Simulation summary

a learned potential, on a structure that the potential relaxed and DFT didn't run on K3IrB (P4/nmm) finished: volume by a learned potential, on a structure that it relaxed and DFT didn't = 39.34 Å³ per atom, formation energy by a learned potential, on a structure that it relaxed and DFT didn't = -0.053 eV per atom, energy above rivals by a learned potential, on a structure that it relaxed and DFT didn't = 34 meV per atom